{"formula": "PbZrO3 (lead zirconium oxide)", "sg": "Cmcm", "case": "ε_[100] = +2.4%, uniaxial", "xc": "HSE06@PBE", "calculated energy band gap [eV]": 3.2}
{"formula": "Ba3B2As4", "sg": "P212121", "case": "+1% biaxial strain in the (010) plane", "xc": "DFT (PBE)", "calculated energy band gap [eV]": 1.4}
{"formula": "ScInN2 (scandium indium nitride)", "sg": "P3m1", "xc": "hybrid DFT (HSE06)", "calculated energy band gap [eV]": 2.5}
{"formula": "YLuAl2O6 (yttrium lutetium aluminum oxide)", "sg": "P-3m1", "case": "+1.6% biaxial strain parallel to (10-10)", "xc": "HSE06@PBE", "calculated energy band gap [eV]": 5.2}
{"formula": "TiNi3Al2 intermetallic", "sg": "P-3m1", "xc": "DFT (PBEsol)", "calculated energy band gap [eV]": 0.0}
{"formula": "ScAlNb2O8 (scandium aluminum niobium oxide)", "sg": "C222", "case": "+2.4% biaxial strain parallel to (010)", "xc": "DFT-LDA", "calculated energy band gap [eV]": 1.8}
{"formula": "InP (indium phosphide)", "observed": "band gap = 1.35 eV (cubic (-43m))", "xc": "PBE0", "calculated energy band gap [eV]": 1.7}
{"formula": "ScSbTe3", "case": "sheet", "xc": "hybrid DFT (HSE06)", "calculated energy band gap [eV]": 1.6}
{"formula": "BiInGa2O6 (bismuth indium gallium oxide)", "sg": "R3", "xc": "DFT-LDA", "calculated energy band gap [eV]": 1.5}
{"formula": "Tl2HCl", "sg": "P4/mbm", "xc": "DFT (r2SCAN)", "calculated energy band gap [eV]": 1.2}
{"formula": "Sc5AlN6 (scandium aluminum nitride)", "sg": "P31m", "case": "at the lattice parameters of In5AlN6", "xc": "DFT (PBEsol)", "calculated energy band gap [eV]": 2.8}
{"formula": "AlGaB2N4", "sg": "P-42m", "xc": "DFT-LDA", "calculated energy band gap [eV]": 3.4}
{"formula": "AlBN2", "sg": "P3m1", "xc": "PBE+D3", "calculated energy band gap [eV]": 4.1}
{"formula": "Cd3ZnS4 (cadmium zinc sulfide)", "sg": "P-43m", "case": "+1% (001) biaxial strain, out-of-plane dimension fixed", "xc": "HSE06@PBE", "calculated energy band gap [eV]": 2.2}
{"formula": "MnFeGe2", "sg": "P21", "xc": "DFT (PBE)", "calculated energy band gap [eV]": 0.0}
{"formula": "Mn3AgN (manganese silver nitride)", "sg": "P-4m2", "xc": "HSE03", "calculated energy band gap [eV]": 0.0}